Computed values

An arsenic substitutional on tin (As_Sn) in tetragonal Ti₂Ga₂SnGe in P4mm (substitution level 1/4) was studied in PBEsol, where its lattice constant a equals 4.033 Å, its lattice constant c equals 6.415 Å, its mean distance from the doped site to its 9 nearest neighbours equals 2.767 Å and its change in volume per atom equals -1.431 %.